DFT results

transition-state theory on ωB97M-V//r²SCAN+rVV10 gives the reaction N-Ta(NtBu)(NEt2)2* + NH3 → N-Ta(NtBu)(NH2)(NEt2)* + HNEt2 (co-reactant's ligand exchange; following N-H* + Ta(NtBu)(NEt2)3 → N-Ta(NtBu)(NEt2)2* + HNEt2; the grafted Ta is bonded to one NH of the surface) on β-Si₃N₄(0001) substrate with reactive-site densities of 6.0 NH₂/nm² and 6.0 NH/nm² (periodic surface cell, 1.50 nm²) (remark: r2SCAN+rVV10 missed its lab check on barriers) a common logarithm of the barrier-crossing frequency per free site, in s⁻¹, from the gas at 1 Torr and 100 °C of -5.1, a common logarithm of the barrier-crossing frequency per free site, in s⁻¹, from the gas at 1 Torr and 200 °C of -3.5, a common logarithm of the barrier-crossing frequency per free site, in s⁻¹, from the gas at 1 Torr and 300 °C of -2.5, a common logarithm of the barrier-crossing frequency per free site, in s⁻¹, from the gas at 1 Torr and 400 °C of -1.8, a lg(k/s⁻¹), adsorbed state → TS, at 100 °C of 0.1 and a lg(k/s⁻¹), adsorbed state → TS, at 200 °C of 2.9.